Calculated properties

Calculations on a free-standing 1.09 nm thick (111) film of RuSi [Pm-3m] (13 atomic layers, both faces Si-terminated, 300 K, current along [10-1]) with PBEsol + non-self-consistent spin-orbit coupling on rescaled r2SCAN geometries (remark: not checked against measurements) yield a conductivity normalised by its bulk value at the same constant τ of 0.916.